Q: What does DFT (PBE) give for Cu1 Hf1 Sc1 [#107]?
A: The volume is 19.2 Å³/atom.

Task: estimate the r2SCAN meta-GGA result for Pt3 Sc2 Zn1 [#11].
Answer: net moment 0.00 μB/atom

Q: What does r²SCAN+rVV10 give for AlSn2PO6 [P-31c]?
A: The volume is 13.3 Å³/atom.

Task: estimate the DFT (PBE) result for Sn2Sb4Te5 [R-3m].
Answer: energy of formation -0.16 eV/atom

Q: What does HSE06 hybrid DFT give for Ag1 Lu1 Se2 [#113]?
A: The theoretical least direct gap is 1.87 eV.

Q: What does HSEsol give for Ag1 Te2 Tm1 [#164] (remark: 4f levels left out)?
A: The theoretical band gap is 1.07 eV.

Q: What does r2SCAN meta-GGA give for F4 Na1 Y1 [#141]?
A: The volume is 13.0 Å³/atom.

Task: estimate the r2SCAN meta-GGA result for Ga3 P1 Se3 [#20].
Answer: net moment 0.00 μB/atom